First-principles data

DFT (PBEsol) run on CaCu5-type LaCo5, ε_biax = -1% in the (0001) plane finished: a-axis lattice constant = 4.893 Å, lattice constant c = 3.960 Å, ρ = 8.768 g/cm^3, average nearest-neighbor distance ⟨dNN⟩ = 2.498 Å, minimum first-shell coordination distance d_min of La = 2.825 Å, d_max from La to its first coordination shell = 3.147 Å; vs measured: unstrained LaCo5 (CaCu5 type, P6/mmm): a = 5.105, c = 3.996 Å; unstrained LaCo5 (P6/mmm): density 8.03 g/cm³ (X-ray density)
DFT (PBEsol) run on Ag2InSn (space group P4/mmm, No. 123) finished: a-axis lattice constant = 4.383 Å, lattice constant c = 4.239 Å, ρ = 9.162 g/cm^3, average nearest-neighbor distance ⟨dNN⟩ = 3.049 Å, minimum first-shell coordination distance d_min of Ag = 3.049 Å, d_max from Ag to its first coordination shell = 3.099 Å
DFT (PBE) run on Hg2BiCl (space group R3m), at 1.5 GPa finished: a-axis lattice constant = 4.901 Å, lattice constant c = 20.22 Å, ρ = 7.645 g/cm^3, average nearest-neighbor distance ⟨dNN⟩ = 2.865 Å, d_max from Cl to its first coordination shell = 3.018 Å, relative volume change = -8.077 %
DFT (PBE) run on MgHfOs2C4 (space group P4mm, No. 99) finished: a-axis lattice constant = 3.648 Å, lattice constant c = 7.330 Å, ρ = 10.75 g/cm^3, average nearest-neighbor distance ⟨dNN⟩ = 1.775 Å
DFT (r2SCAN) run on GeSi2O6 (space group C222, No. 21), under uniaxial strain of -1% in the [100] direction finished: a-axis lattice constant = 5.067 Å, unit-cell parameter b = 9.030 Å, lattice constant c = 5.680 Å, ρ = 2.873 g/cm^3, average nearest-neighbor distance ⟨dNN⟩ = 1.620 Å, minimum first-shell coordination distance d_min of Si = 1.604 Å
DFT (PBE) run on PdCo3GeSi3 (space group R3), +2% biaxial strain in the (0001) plane finished: a-axis lattice constant = 6.578 Å, lattice constant c = 7.968 Å, ρ = 7.344 g/cm^3, average nearest-neighbor distance ⟨dNN⟩ = 2.360 Å, minimum first-shell coordination distance d_min of Pd = 2.481 Å, d_max from Pd to its first coordination shell = 2.886 Å
DFT (PBE) run on Zn4Sn2SiGeO12 (space group R3, No. 146) finished: a-axis lattice constant = 5.168 Å, lattice constant c = 27.21 Å, ρ = 6.268 g/cm^3, average nearest-neighbor distance ⟨dNN⟩ = 1.924 Å, minimum first-shell coordination distance d_min of Zn = 1.987 Å, d_max from Zn to its first coordination shell = 2.026 Å
DFT (PBE) run on Ru7Co (space group Pmmm) finished: a-axis lattice constant = 2.683 Å, unit-cell parameter b = 3.768 Å, lattice constant c = 10.66 Å, ρ = 11.81 g/cm^3, average nearest-neighbor distance ⟨dNN⟩ = 2.617 Å, minimum first-shell coordination distance d_min of Co = 2.599 Å
DFT (PBEsol) run on HgZn3S3Se (space group P3m1, No. 156), under uniaxial strain of +3% in the [1-100] direction finished: a-axis lattice constant = 3.986 Å, lattice constant c = 12.89 Å, ρ = 5.472 g/cm^3, average nearest-neighbor distance ⟨dNN⟩ = 2.367 Å, minimum first-shell coordination distance d_min of S = 2.314 Å, d_max from S to its first coordination shell = 2.519 Å
rev-vdW-DF2 run on GeGa2Te4 (space group R3m), -0.8% biaxial strain in the (0001) plane finished: a-axis lattice constant = 4.042 Å, lattice constant c = 39.90 Å, ρ = 6.377 g/cm^3, average nearest-neighbor distance ⟨dNN⟩ = 2.791 Å, minimum first-shell coordination distance d_min of Ga = 2.729 Å, d_max from Ga to its first coordination shell = 3.039 Å
DFT (PBEsol) run on SrZrO3 (space group Amm2, No. 38), P = 1.5 GPa finished: a-axis lattice constant = 4.103 Å, unit-cell parameter b = 5.805 Å, lattice constant c = 5.858 Å, ρ = 5.400 g/cm^3, average nearest-neighbor distance ⟨dNN⟩ = 2.145 Å, average nearest-neighbor distance at the 5-coordinate Sr site = 2.720 Å; vs measured: SrZrO3 (Pnma) at ambient pressure: density 5.48 g/cm³
DFT (PBEsol) run on C, sheet finished: a-axis lattice constant = 2.461 Å, average nearest-neighbor distance ⟨dNN⟩ = 1.421 Å, out-of-plane distance between the outermost atoms = 0.000 Å, minimum first-shell coordination distance d_min of C = 1.421 Å, d_max from C to its first coordination shell = 1.421 Å